At the r²SCAN+rVV10 level, H2O adsorbed on a full inhibitor layer of benzotriazole (bound by benzotriazole + OH* → C6H4N3* + H2O; 4.2 per nm²) on amorphous HfO2 surface bearing 6.7 OH groups per nm² (supercell area of 1.19 nm²) (remark: one patch of a glass that a learned potential made) shows a shortest distance from the molecule's O to the surface's Hf of 2.27 Å, a shortest distance from the molecule's H to the surface's O of 1.59 Å, an adsorption-induced elongation of the molecule's longest-stretched O-H bond of 5 % and a net charge of the adsorbed molecule by Bader charge analysis of 0.01 e.